ordered Ta$_{0.625}$Nb$_{0.375}$W in Cmm2, no. 35
functional: r²SCAN+SOC
enthalpy of formation: 0.0 eV/atom

H$_2$MnOCl$_2$ in Pnma, no. 62, phosphorus on the oxygen site, x_P = 12.5%
functional: r²SCAN
a-axis length: 9.047 angstrom
lattice parameter b: 3.672 angstrom
cell length c: 11.76 angstrom
average nearest-neighbor distance at the 2-coordinate dopant site: 1.414 angstrom
ΔV/V (per-atom volumes): 1.722 %